{"compound": "ZrTiN", "space_group": "Pmmn", "system": "carbon replacing nitrogen (C_N), substituted fraction x = 1/8", "method": "MS-B86bl", "density of states within about 0.4 eV of the Fermi energy [states/eV per atom]": 0.671}
{"compound": "Zr₂PtSi₂", "space_group": "C2/m", "system": "titanium replacing zirconium (Ti_Zr), substituted fraction x = 1/14", "method": "PBEsol", "remark": "doubtful: it relaxed to a cell whose proportions differ from the given one's by over 8%", "density of states within about 0.4 eV of the Fermi energy [states/eV per atom]": 0.556}
{"compound": "PdNi₂S₄", "space_group": "I4₁/amd", "method": "MN12-SX", "density of states within about 0.4 eV of the Fermi energy [states/eV per atom]": 0.329}
{"compound": "Fe4PtNi3", "space_group": "P4/mmm", "system": "Pd substituting for Ni (site 1 of 3), 1 in 12", "method": "r²SCAN+rVV10", "density of states within about 0.4 eV of the Fermi energy [states/eV per atom]": 0.609, "spin polarization near EF [%]": -55.14, "total magnetic moment per cell [μ_B]": 56.19, "maximum spin magnetic moment on a single atom [μ_B]": 3.074}
{"compound": "VS", "space_group": "P-6m2", "system": "neutral B interstitial, 36-atom cell", "method": "HSE06", "density of states within about 0.4 eV of the Fermi energy [states/eV per atom]": 0.497}
{"compound": "Heusler ScNi₂Al", "method": "LDA", "density of states within about 0.4 eV of the Fermi energy [states/eV per atom]": 0.639}
{"compound": "HfTi3Zn8", "space_group": "P3m1", "system": "neutral Zn vacancy (site 3 of 4), 36-atom cell", "method": "PBEsol", "density of states within about 0.4 eV of the Fermi energy [states/eV per atom]": 0.736, "spin polarization near EF [%]": -5.06, "total magnetic moment per cell [μ_B]": 13.76, "maximum spin magnetic moment on a single atom [μ_B]": 1.132}
{"compound": "Mo3Co5", "space_group": "Cmmm", "method": "LDA", "density of states within about 0.4 eV of the Fermi energy [states/eV per atom]": 1.067}